Computed values

When TlScO2 (Ima2) is calculated with HSE06, the energy of formation is -2.42 eV/atom.

We ran rVV10 on LaPd (Pnma) and found that its energy of formation is -0.83 eV/atom. Experiment gives LaPd (Cmcm) a formation enthalpy of -150 kJ/mol (298 K, high temperature calorimetry).

We ran LDA on ordered CaIn0.5Ga0.5N (P4mm, tetragonal) and found that its energy of formation is -0.84 eV/atom.

We ran PBEsol+D3(BJ) on ordered Cs0.5K2.5P (P3m1, trigonal) and found that its energy of formation is -0.28 eV/atom.

We ran r2SCAN on PbIr2S6 (P-31m, trigonal) and found that its energy of formation is -0.30 eV/atom.

We ran TM on Zn3FeS4 (I-42m, tetragonal) (remark: doubtful: it includes the strain energy of another functional's geometry) and found that its energy of formation is -0.59 eV/atom.

When Co4RuSi5 (P4/m, tetragonal) is calculated with PBEsol, the energy of formation is -0.54 eV/atom.

We ran MS-B86bl on Tl2LiMnH6 (P-3m1, trigonal) and found that its energy of formation is 0.13 eV/atom.

We ran MS0 on LuAuPd4 (F-43m, cubic) and found that its energy of formation is -0.59 eV/atom.

We ran r2SCAN+SOC on TaNb2MoC4 (P-1) (P-1 order) (remark: doubtful: it includes the strain energy of another functional's geometry) and found that its energy of formation is -0.52 eV/atom.

When Co2Rh3NiAl6 (Pm, monoclinic) is calculated with r2SCAN, the energy of formation is -0.86 eV/atom.

We ran r2SCAN-L on ordered CuZnS0.5Se1.5 (Cmmm, orthorhombic) (remark: doubtful: it includes the strain energy of another functional's geometry) and found that its energy of formation is -0.30 eV/atom.

We ran r2SCAN on Cu3AuAg6 (C2, monoclinic) and found that its energy of formation is 0.07 eV/atom.

When Ba2Mg4GaSn3 (P-4m2, tetragonal) is calculated with MS2, the energy of formation is -0.48 eV/atom.

We ran GAM on HfTiMoPd (P4mm, tetragonal) and found that its energy of formation is -0.31 eV/atom.

When ordered AuGaS1.5Te0.5 (C2, monoclinic) is calculated with HSE06, the energy of formation is -0.41 eV/atom.

When disilicon dinitride oxide (Cmc2_1, orthorhombic) is calculated with PBEsol, the energy of formation is -1.77 eV/atom. Experiment gives Si2N2O (Cmc21) a formation enthalpy of -887.5 kJ/mol (sinoite, 298.15 K).

We ran PBEsol on MgAg5 (C2/m) and found that its energy of formation is -0.12 eV/atom.

We ran rev-vdW-DF2 on In2S2Se (R-3m, rhombohedral) and found that its energy of formation is -0.58 eV/atom.

We ran rSCAN on Ti5Ta (Amm2, orthorhombic) (remark: doubtful: it includes the strain energy of another functional's geometry) and found that its energy of formation is 0.06 eV/atom.

We ran vdW-DF on Sc3SbSTe5 (R3m, rhombohedral) (remark: doubtful: it includes the strain energy of another functional's geometry) and found that its energy of formation is -1.06 eV/atom.

When TaAgCu4 (F-43m, cubic) is calculated with SCAN+rVV10, the energy of formation is 0.10 eV/atom.

When KAsS3 (Immm, orthorhombic) is calculated with PBEsol, the energy of formation is -0.45 eV/atom.

When Sn3Pb5O8 (Cm, monoclinic) is calculated with LDA (remark: doubtful: it includes the strain energy of another functional's geometry), the energy of formation is -1.43 eV/atom.

When Cu6BiSn (P-6m2, hexagonal) is calculated with HSE06, the energy of formation is 0.02 eV/atom.

When TlInSn2Bi2 (Cm, monoclinic) is calculated with TM (remark: doubtful: it includes the strain energy of another functional's geometry), the energy of formation is -0.02 eV/atom.

We ran rev-vdW-DF2 on ordered ZrS0.5Se1.25Te0.25 (P3m1, trigonal) and found that its energy of formation is -1.39 eV/atom.

We ran HSE06 on Cu3HgTe4 (P-43m, cubic) and found that its energy of formation is -0.03 eV/atom.

We ran HSE06 on ZnCu2Ag (P4/mmm, tetragonal) and found that its energy of formation is -0.02 eV/atom.

When potassium tetrafluoronickelate(II) (I4/mmm, tetragonal) is calculated with RPA@r2SCAN (remark: not the ground state), the energy of formation is -2.67 eV/atom.

When YZrCo2 (P4/mmm, tetragonal) is calculated with HSE06, the energy of formation is -0.43 eV/atom.

We ran LDA on In3Bi6SbAs2 (C2/m, monoclinic) (remark: doubtful: it includes the strain energy of another functional's geometry) and found that its energy of formation is 0.08 eV/atom.